| crystal | space group | case | functional | remark | result |
|---|---|---|---|---|---|
| reaction Ti(cyclo[CCHCHCHCH])* → Ti* + cyclo[CCHCHCHCH]* on Si-terminated C49-TiSi2(021) (axes a < c < b) | - | - | harmonic transition-state theory on rev-vdW-DF2 | this method missed its lab check on barriers | log10 k_fwd (s⁻¹) at 200 °C -10.9; log10 k_fwd (s⁻¹) at 300 °C -6.7; log10 k_fwd (s⁻¹) at 400 °C -3.7; log10(k_rev/s⁻¹) at 300 °C, per site at unit coverages 5.0 |
| cubic molybdenum (Mo) | Im-3m | fluorine hopping between interstitial positions, HF/H2 atmosphere at 1 bar per gas, treated as a dilute solid solution with no compound precipitation | PBEsol + harmonic transition-state theory on rescaled r2SCAN geometries and vibrations | not checked against measurements | common logarithm of the permeability coefficient in atoms per metre per second at 100 °C -45.2; common logarithm of the permeability coefficient in atoms per metre per second at 400 °C -17.3; common logarithm of the permeability coefficient in atoms per metre per second at 800 °C -4.2 |
| a-InGaZnO4 obtained at a quenching rate of 270 K ps⁻¹ | - | O atom (bonded to 1 In and 2 Ga; 3.18 Å from the defect) at an O vacancy (charge +2; the missing O was bonded to 1 In, 1 Ga and 1 Zn; nearest metals Zn at 2.0 Å, In at 2.3 Å, Ga at 2.5 Å, Zn at 3.1 Å and In at 3.3 Å) | DFT (r2SCAN) | such values missed their lab check; a learned potential made the glass | ¹⁷O quadrupole coupling C_Q (eQV_zz/h) 4.18 MHz; asymmetry parameter of the nuclear quadrupole interaction 0.27 |
| orthorhombic hafnium monosilicide (HfSi) | Pnma | (1 1 1) surface, outer planes as cut: Si/Hf/Si/Si at depths of 0.0/0.1/0.8/1.2 Å, axes: 6.9 × 3.8 × 5.2 Å | RPBE//rev-vdW-DF2 | not checked against measurements | surface energy per unit area (at mid-range chemical potentials) 1.99 J/m² |
| bare NiAl(110) | - | surface Al atom (bonded to 6 Ni and 2 Al, and to N of the adsorbate; 0.2 Å above the adsorbate-free surface's top heavy atom) beside intact adsorbed HNEtMe, coverage 1.08 per nm² | r2SCAN ΔSCF on r2SCAN+rVV10 geometries | its lab check passed, but had no case like this; its calibration, in a metal, may not carry over | Al 2p3/2 binding energy (referenced to the Fermi level, calibrated to one measured line) 72.71 eV |
| Al,Ta-codoped polar orthorhombic HfO2 (Pca2₁) with 6.25% Al and 6.25% Ta on the cation sites | - | one Hf28Al2Ta2O64 quasi-random supercell as a single-domain (001) film, equibiaxial strain of 0%, Voigt axes set with 1 on the long axis and 3 on the polarization vector counted from the fluorite structure | DFT (PBEsol) | not checked against measurements | C44 86 GPa; C55 78 GPa; C66 120 GPa |
| gas-phase ion-pair formation e⁻ + MoMeCl4 → MoCl4⁻ + CH3⁺ + e⁻ | - | - | r2SCAN-D4//ωB97X-D3(BJ) | not checked against measurements | thermodynamic threshold energy at 0 K 8.60 eV |
| amorphous Al2O3 on amorphous SiO2 | - | O vacancy (charge 0; 0.6 Å into the amorphous Al2O3 from the interface; nearest its centre are Si at 1.5 Å, Al at 1.6 Å and O at 2.5 Å) in a stack | PBEsol on HSE06 geometries | atoms' shifts narrowly missed their lab check; one small model of the interface | initial-state shift in the 2p binding energy of one silicon atom caused by the defect centered 1.5 Å away -0.30 eV; initial-state shift in the 2p binding energy of one aluminum atom caused by the defect centered 1.6 Å away 0.14 eV; initial-state shift in the 1s binding energy of one oxygen atom caused by the defect centered 2.5 Å away -0.04 eV; initial-state shift in the 1s binding energy of one oxygen atom caused by the defect centered 2.6 Å away -0.01 eV; defect-induced O 1s BE shift without final-state effects (one atom 2.7 Å from the defect center, 3rd highest signed value of the 3 site types there) -0.19 eV; initial-state O 1s core-electron binding energy shift (ΔCEBE) induced by the defect on one atom lying 2.7 Å from its centre, the 2nd of 3 classes at that radius from highest to lowest value -0.10 eV |
| gaseous TaF3(NCO) | - | name: trifluoro(isocyanato)tantalum | ωB97M-V//ωB97X-D3(BJ) | not checked against measurements | adiabatic electron affinity (AEA) 2.01 eV |
| NH3 on amorphous SiO2 (4.1 F per nm²) | - | adsorbed without dissociation, 0.69/nm² | CCSD(T)-corrected RPA+rSE//r2SCAN+rVV10 | not checked against measurements; one small patch, and a learned potential made the glass; the surface is metastable, as it has a lower form | energy of adsorption, negative when adsorption is favorable -0.53 eV |
| near-interface Al_Ga with added F in a-SiO2/a-InGaZnO4 (model 2) | - | 4.1 Å into the a-InGaZnO4 from interface 1 | HISS | one site in one model; a metastable level in HSE06; includes a wider rearrangement of the stack; the same calculation in HSE06 missed its lab check | thermodynamic charge-state transition energy (+1/0) measured from the valence band top of amorphous InGaZnO4 2.47 eV |
| the reaction SiCl3CH3* → CH3* + SiCl3* on Si-terminated TaSi2(10-12) | - | - | harmonic transition-state theory on RPBE//rev-vdW-DF2 | - | log10(k_rev/s⁻¹) at 300 °C, per site at unit coverages -3.9; log10 of the reactive sticking probability at 300 °C -23.2 |
| zincite (zinc oxide) | - | complex formed by a copper-on-zinc substitution and a missing zinc atom, charge -2, spin 1/2, about Cs symmetry, nucleus: Zn with 4 O at 1.95 to 1.98 Å, 3.23 Å from the atom with the most spin, mean of 2 alike | r2SCAN on HSE06 geometries | - | CQ(⁶⁷Zn) 4.07 MHz; local spin population from Voronoi analysis 0.000 electrons |
| a-Si3N4 with 4.3 NH2/nm² and 4.3 NH/nm² | - | reaction [C2H3O2]* + Mo(NMe2)4 → NMe2* + [C2H3O2]Mo(NMe2)3 (Mo(NMe2)4 = tetrakis(dimethylamido)molybdenum) at a full inhibitor layer of acetic acid (bound by AcOH + NH2* → C2H3O2* + NH3; 4.3 per nm²), A = 1.16 nm² per cell | optB88-vdW//r2SCAN+rVV10 | not checked against measurements; its edge-sharing tetrahedra may be unusually reactive; one patch of a glass that a learned potential made; the slab has a lower form | energy of the transition state with respect to the separated reactants 1.51 eV; activation energy Ea referenced to the adsorbed state 2.45 eV; reaction energy from the separated reactants to the adsorbed products -0.61 eV; ΔE, separated reactants → separated products 0.36 eV |
| isolated Co atom on a single WS2 layer | - | adsorbed without reacting with the surface | HSE06+D3(BJ)//r2SCAN+rVV10 | the same calculation in r2SCAN+rVV10 missed its lab check | −E_ads, relative to the free atom (positive for stable adsorption) 1.22 eV |
| aqueous [Ru(C2H3N3)(OH)(H2O)4]²⁺ | - | octahedral, doublet, ligand bound by 1 ring N, protonated at ring N; ligand, in any protonation state: 1,2,4-triazole | ωB97M-V/SMD//B3LYP-D4 with no outer waters | - | Wiberg index of the bond between ruthenium and the ligand's endocyclic nitrogen 0.47; ruthenium–hydroxo Wiberg bond order (WBO) 0.80; smallest Wiberg bond order among the Ru–OH2 bonds 0.26; max. WBI(Ru–OH2) 0.37 |